Calculated properties

zincblende CdSe (F-43m, No. 216), +1% biaxial strain in the (110) plane; LDA; E_strain: 1.301 meV atom⁻¹; ⟨σ_∥⟩ (tension positive): 0.851 GPa
hexagonal CrSi2, -2% biaxial strain in the (0001) plane; BLYP; E_strain: 10.67 meV atom⁻¹; ⟨σ_∥⟩ (tension positive): -7.169 GPa
BeHF (I212121, No. 24), -1% biaxial strain in the (100) plane; PET-MAD-S 1.6 (machine-learned potential); E_strain: 0.449 meV atom⁻¹; ⟨σ_∥⟩ (tension positive): -0.685 GPa
Fr5CuO2Te (P4/mmm, No. 123), -3% biaxial strain in the (110) plane; PBEsol; E_strain: 7.517 meV atom⁻¹; ⟨σ_∥⟩ (tension positive): -1.096 GPa